DFT results

| Compound | System | Functional | Remark | 2D elastic constant C11 of one layer [N/m] | 2D elastic constant C12 of one layer [N/m] |
|---|---|---|---|---|---|
| bilayer of GaSe-type GaInS2 (S-Ga-In-S from the bottom) on GaSe-type GaInS2 (S-In-Ga-S from the bottom) sliding from AbbA BccB to AbbA CaaC stacking | sites lettered from the bottom, anions in capitals | DFT-LDA | not checked against measurements | 76.4 | 20.7 |